Crystal, Theory, Remark, Migration barrier of the Al_Ir–V_Ir complex in the [1-10] direction [eV], Migration barrier of the Al_Ir–V_Ir complex in the [11-4] direction [eV], Energy barrier for Al interstitial or interstitialcy migration along [1-10] [eV], Energy barrier for Al interstitial or interstitialcy migration along [11-4] [eV]
diffusion of aluminum atoms along the Σ9 coincidence-site-lattice symmetric tilt boundary (221)[1-10] in fcc iridium, RPBE, the same calculation in r2SCAN missed its lab check, 1.42, 1.66, 0.92, 3.04